First-principles data

At the r2SCAN+rVV10 level, Li4In7AlGe4Sb4 in R3m shows a modulus of elasticity in shear of 30 GPa and a Young's modulus of elasticity of 74 GPa.

At the r²SCAN level, orthorhombic perovskite calcium iridate shows a modulus of elasticity in shear of 71 GPa and a Young's modulus of elasticity of 191 GPa.

According to r2SCAN+rVV10, Au2SbAsTe2 in P1 has a modulus of elasticity in shear of 22 GPa and a Young's modulus of elasticity of 54 GPa.

At the r²SCAN level, tungsten iron boride (WFe2B2) in P4/mbm shows a modulus of elasticity in shear of 167 GPa and a Young's modulus of elasticity of 413 GPa.